orthorhombic LiLaNp2O8 (Cmmm); r²SCAN; E_above_hull: 55 meV atom⁻¹; cohesive energy per atom: 6.15 eV per atom; calculated density: 7.03 g/cm³; energy of formation including the spin-orbit interaction: -3.115 eV per atom
trigonal Pd2Te3 (P-3m1); r2SCAN+rVV10; elastic stiffness C11: 130 GPa; elastic stiffness C12: 69.7 GPa; elastic stiffness C13: 54.7 GPa; elastic stiffness C33: 90.4 GPa; elastic stiffness C44: 31.1 GPa; elastic stiffness C14: 10.6 GPa